Simulation summary

compound & symmetry & case & functional & result \\
\hline
copper aluminate spinel & - & niobium at the aluminum position ($\mathrm{Nb_{Al}}$), 1 in every 8 substituted & AM05 & density of states within about 0.4 eV of the Fermi energy 0.497 states/eV per atom; DOS spin polarization near E$_F$ -48.99 %; net spin magnetic moment per cell 1.968 μB; max. atomic spin moment m$_s$ 0.406 μB \\
Ni$_3$Sb & #139 & neutral antimony vacancy ($\mathrm{V_{Sb}}$), 32-atom simulation cell & HSE06 & density of states within about 0.4 eV of the Fermi energy 0.637 states/eV per atom \\
PdNb$_2$Se$_2$S$_4$ & #12 & - & rVV10 & density of states within about 0.4 eV of the Fermi energy 0.187 states/eV per atom; enthalpy of mixing ΔH$_{mix}$ from the C2/m end members PdNb$_2$S$_6$ and PdNb$_2$Se$_6$ -9.559 meV per atom \\
Sc8Bi3AsTe4 & R-3m & Cl substituting for Te (site 1 of 2), 1 in 8 & BEEF-vdW & density of states within about 0.4 eV of the Fermi energy 0.585 states/eV per atom \\